Simulation summary

Task: estimate the HSE06 result for scheelite-type F4SrZn (+1% biaxial strain in the (100) plane).
Answer: computed direct gap E_g,dir 7.546 eV and median photon energy hν for optical transitions 16.20 eV

Task: estimate the LDA result for Cl4H2Sn2 (P2_1/c, No. 14) (at 1 GPa) (remark: doubtful).
Answer: electron band mass 1.30 m0